First-principles data

[r²SCAN+SOC] monoclinic Au2Pd3Sn2(1 0 0) surface [C2/m], 9.0 Å slab: density of states within about 0.2 eV of the Fermi level = 0.401 states/eV per atom
[HISS] monoclinic BaPt2GeBi(1 0 0) surface [P21/m], 14.3 Å slab: density of states within about 0.2 eV of the Fermi level = 0.391 states/eV per atom
[SevenNet-0 (machine-learned potential)] triclinic InGa6Sb7 [P1], Sb_i (q = 0) center, 28-atom supercell, referenced to the pure elements: formation energy = 2.00 eV
[HSE06 hybrid DFT] monoclinic VSi2O6(0 0 1) surface [C2/c], 10.0 Å slab (remark: doubtful: the run may have ended in a false, metastable or unconverged electronic or spin state): density of states within about 0.2 eV of the Fermi level = 0.142 states/eV per atom, spin polarisation near the Fermi level = 100 %